Calculated properties

Compound, Space group, Case, Functional, Remark, Result
bare AlN(10-10) surface, -, "ordered monolayer of the sulfonic acid C8H18O3S (R-SO3H → RSO3* + H*, R = octyl, H* on a surface anion), 2-molecule cell, 2.59 molecules/nm²", rev-vdW-DF2, -, number of tail bonds in the gauche conformation 0 per cell; ⟨N_bonds⟩ (molecule–surface) 2 per molecule; mean molecule–substrate oxygen–aluminum bond distance 1.87 angstrom
V_O near the SiO2/GaN(1-100) interface, -, "0.7 Å into the amorphous SiO2 from interface 1, total charge 0, reaction: the O vacancy + H2 → 2 H on its cations", HISS, one path at one site in one model; an end point may not be fully relaxed; the end differs between HSE06 and r2SCAN; not checked against measurements, E_FS relative to neutral site + H2(g) 0.99 eV
a-InGaZnO (In:Ga:Zn = 1:2:1), -, "Ga atom (neighbours O at 1.82, 1.87, 1.99, 2.01 and 2.03 Å; nearest metal In at 3.12 Å; 2.8 Å from the defect) at interstitial H (charge +1; as a hydroxyl; nearest metals Zn at 2.3 Å, In at 2.4 Å, Ga at 2.6 Å, In at 2.6 Å and Ga at 2.8 Å)", r2SCAN, such values missed their lab check; a learned potential made the glass, ⁷¹Ga quadrupole coupling constant (C_Q) -20.5 MHz; η (EFG) 0.57
amorphous In-Zn oxide (In:Zn = 1:5), -, "Zn atom (neighbours O at 1.94, 2.01, 2.08 and 2.10 Å; nearest metal Zn at 2.89 Å; 5.36 Å from the defect) at an O vacancy holding one H (charge 0; as H on metal; the missing O was bonded to 3 In; nearest metals In at 2.1 Å, In at 2.2 Å, In at 2.8 Å, In at 3.5 Å and Zn at 3.6 Å)", HSE06 on r²SCAN geometries, not checked against measurements; a learned potential made the glass; it may ionize in a larger cell; the isotropic part lacks core polarization; this form is never the stable one in HSE06, ⁶⁷Zn isotropic hyperfine parameter A_iso 11.9 MHz; smallest-magnitude ⁶⁷Zn A-tensor principal component 11.2 MHz; ⁶⁷Zn hyperfine coupling A_yy (intermediate-magnitude principal value) 11.6 MHz; ⁶⁷Zn hyperfine principal value (largest in magnitude) 12.8 MHz
a single H adatom on bare monoclinic ZrO2(-111), -, -, transition-state theory on r²SCAN+rVV10, this method missed its lab check on barriers; it may desorb before it hops; the saddle lies beneath the surface; may depend on the cell and k-mesh, adatom hop rate per path along the second-easiest diffusion direction at 25 °C 4.8e-20 s⁻¹; adatom hop rate per path along the second-easiest diffusion direction at 100 °C 1.5e-13 s⁻¹; adatom hop rate per path along the second-easiest diffusion direction at 250 °C 3.8e-06 s⁻¹; adatom hop rate per path along the second-easiest diffusion direction at 400 °C 0.047 s⁻¹
reaction iPr-dad* → CH3CH(CH3)NCHCH* + CH3CH(CH3)N* on Ni/Si-terminated NiSi(010) (axes b < a < c), -, "iPr-dad: 1,4-diisopropyl-1,4-diazabutadiene", r²SCAN+rVV10//rev-vdW-DF2, not checked against measurements, reaction energy with each species adsorbed separately -1.15 eV
reaction Hf(CH3)2Cp2* + H* → Hf(CH3)Cp2* + CH4* on Hf/N-terminated HfN(100), -, -, RPBE//rev-vdW-DF2, "an adsorbed state has a lower form, perhaps behind a barrier; further bonds break past the saddle", activation barrier with respect to the separately adsorbed reactants 2.12 eV
SiH3 adsorbed on Si-terminated HfSi(210) (axes b < c < a), -, -, optB88-vdW//rev-vdW-DF2, the same calculation in rev-vdW-DF2 missed its lab check, reaction energy of formation from gaseous SiH4 and gaseous H2 -0.89 eV
3C-SiC (F-43m) with Cd on 3.12% of the Si sites (1.5×10²¹ cm⁻³), -, "periodic array of neutral dopants, at the undoped r2SCAN lattice, no spin-orbit coupling", TASK on r²SCAN geometries, not checked against measurements, "CBM shift upon doping, with host-core alignment 0.195 eV; band-unfolding weight of the CBM state 93 %; cadmium character of the conduction band edge 3.9 %; minority-spin CBM minus majority-spin CBM 0.017 eV"
Ir (iridium), #225, "ruthenium as a solute on the (111) face, close-packed B step (triangular riser) of the non-reconstructed (332) vicinal face, 12.5 Å terrace width, Ru line density 1 per 8.1 Å of step, reference state: Ru dopant in a topmost-layer Ir site midway across the terrace", PBEsol, not checked against measurements, "E_site (solute replacing Ir at the step edge) -0.05 eV; substitutional site energy at a surface-layer Ir position at the step bottom -0.13 eV; site energy of the solute adsorbed at the step, with a bulk reservoir for the extra iridium atom 0.80 eV; terrace adatom site energy E_site (bulk reference for the extra host Ir atom) 1.81 eV"
an O vacancy with added 2 F near the interface of amorphous SiO2 on amorphous InGaZnO4, -, 0.3 Å into the amorphous SiO2 from interface 1, HISS, one site in one model; a nearby site is lower; a lower state of another sort isn't counted; its depth differs with its charge; not checked against measurements, "E_B (positive = exothermic binding) from 2 atomic F, midgap E_F in a-InGaZnO4 6.95 eV"
amorphous-phase Ti48Al12N40, -, amorphized by a melt-quench cycle, PBEsol, a learned potential made the glass, typical distance from Al to the nearest atom of the same element 2.67 angstrom; typical distance from Al to its nearest N neighbor 1.98 angstrom; typical distance from Al to its nearest Ti neighbor 2.67 angstrom; typical distance from N to the nearest atom of the same element 2.71 angstrom; typical distance from N to its nearest Ti neighbor 1.98 angstrom; typical distance from Ti to the nearest atom of the same element 2.74 angstrom
SiC, P63mc, "V on Si's site at the C core of the Frank partial of vacancy type, 4H polytype, Burgers vector 1/4[0001], line along ⟨11-20⟩, fault plane (0001), lowest core structure found, one defect per 12.3 Å of line", HSE06 on r²SCAN geometries, the same calculation in r2SCAN missed its lab check in Si, binding energy to the dislocation in charge state 0 (positive = attractive) 1.73 eV; binding energy to the dislocation in charge state +1 (positive = attractive) 1.51 eV; binding energy to the dislocation in charge state -1 (positive = attractive) 2.05 eV
YAl3N4, #8, "substitutional Pt on the Y site, alloy with an ordered atomic arrangement", r2SCAN, -, Bader charge of the Pt atom in charge state +3 1.03 e; Bader charge of the Pt atom in charge state +2 0.89 e; Bader charge of the Pt atom in charge state +1 0.73 e; Bader charge of the Pt atom in charge state 0 0.45 e; Bader charge of the Pt atom in charge state -1 0.17 e; Bader charge of the Pt atom in charge state -2 -0.18 e
wurtzite AlN with As on 2.08% of the anion sites, -, "stress-free, Al48N47As cell, uniform polarization reversal through the layered hexagonal structure", HSE06 on r²SCAN+rVV10 geometries, not checked against measurements, polarization reversal barrier 248.8 meV per formula unit
gas-phase protolysis Rh(CH2CHCHCH2)Cp + CH3C(O)OH → Rh(CH2CHCHCH2)(CH3C(O)O) + CpH, -, -, ωB97X-D3(BJ), -, "length of the new rhodium–oxygen bond in the first reaction product 2.13 angstrom; Rh-O Mayer BO (bond formed, product 1) 0.80; q_Hirshfeld(Rh) in product 1 0.35 e; length of the new hydrogen–carbon bond in the second reaction product 1.11 angstrom; Mayer bond order of the new H-C bond in the second product 0.92"
RuAl, Pm-3m, "Ta migration by the vacancy mechanism, starting from Ta on Ru's site and a vacancy of Ru, whose lowest pair has Ta moved to Al's site", RPBE on r²SCAN geometries, the same calculation in r2SCAN missed its lab check; an upper bound, extrinsic diffusion activation energy (fixed vacancy concentration) 1.92 eV
α-AlF3(01-12) at its fivefold site, -, "ligand transfer F* + B(CH3)3 → CH3* + BF(CH3)2, which hands CH3 to a top Al atom (originally bonded to 5 F), 1.92 nm² cell", r²SCAN+rVV10, -, "d_C-Al (new bond, product) 1.96 angstrom"
extra O atom at an interstitial site near the amorphous Al2O3/amorphous SiO2 interface, -, "host: amorphous Al2O3, depth from interface 1: 2.6 Å, coordination at charge +1: 1 Al + 1 Si, at charge -2: 1 Al + 1 Si", TASK, one site in one model; the glass itself may hold the carrier; includes a wider rearrangement of the stack; the defect moves or rebonds away from this site; not converged with the cell's size; its depth differs with its charge; the same calculation in HSE06 missed its lab check, "E(+1/-1) − E_V, with E_V of amorphous Al2O3 0.00 eV"
reaction MoH2Cp2* → MoHCp2* + H* on Si-terminated tetragonal MoSi2(112) precovered with 3.0 (Cp) per nm², -, surface cell area 1.65 nm², harmonic transition-state theory on optB88-vdW//rev-vdW-DF2, "the same calculation in rev-vdW-DF2 missed its lab check on clean surfaces' barriers; the search may have missed a lower arrangement of the layer; may be too fast, as any rise to the separated fragments isn't counted", log10 of the forward rate coefficient in s⁻¹ at 200 °C 5.7; log10 of the forward rate coefficient in s⁻¹ at 300 °C 7.0; log10 of the forward rate coefficient in s⁻¹ at 400 °C 7.9
amorphous Ga2O3, -, "O atom (bonded to 3 Ga at 1.86 to 1.93 Å) (the higher in coupling of 2 such), defect-free, quenched sample 6", LAK on r²SCAN geometries, such values missed their lab check; a learned potential made the glass, ¹⁷O quadrupolar coupling constant C_Q 6.19 MHz
"hydroxylated wurtzite ZnO(0001), with 5.6 bridging OH per nm²", -, "ordered monolayer of the silanetriol C10H7F17O3Si (O-H* + R-Si(OH)3 → O-Si(OH)2R* + H2O, R = 1H,1H,2H,2H-perfluorodecyl)", optB88-vdW on rev-vdW-DF2 geometries, "not checked against measurements; the polar slab has an unscreened field; the silanes aren't cross-linked; a small difference, which magnifies errors; at one density or more, protons moved, so the layer isn't quite the equation's product; at one density or more, includes a rearrangement of the surface", differential reaction energy per molecule from 2.22 to 2.77 molecules/nm² (negative = favorable) -5.0 eV; differential reaction energy per molecule from 2.77 to 3.70 molecules/nm² (negative = favorable) -1.0 eV
h-BN, P63/mmc, "B on N's site next to a vacancy of N, at the measured lattice, charge 0, spin 1/2, about Cs symmetry, nucleus: B with 2 N at 1.43 to 1.44 Å and 1 B at 1.58 Å, 1.58 Å from the atom with the most spin", DD-PBE0 on HSE06 geometries, -, isotropic hyperfine parameter a for ¹¹B -15.2 MHz; axial part b of the boron-11 hyperfine tensor (where A∥ = a + 2b) 2.49 MHz; ¹¹B quadrupolar coupling constant C_Q 4.70 MHz; net unpaired spin inside the atomic Voronoi polyhedron 0.051 electrons
α-alumina, #167, "complex of substitutional Mg on the Al site and substitutional La on the Al site, q = 0, S = 1/2, approximately C1 symmetry", PBEsol on HSE06 geometries, -, net spin magnetization summed over all Al sites 0.00 electrons; net spin magnetization summed over all La sites 0.04 electrons; net spin magnetization summed over all Mg sites 0.00 electrons; net spin magnetization summed over all O sites 0.96 electrons